Computed values

We ran r²SCAN on Co2Pd2PtMn4 (C2/m) (remark: doubtful: it includes the strain energy of another functional's geometry) and found that its ΔE_mix vs. C2/m Co2Pd3Mn4 and C2/m Co2Pt3Mn4 is -14.38 meV per atom.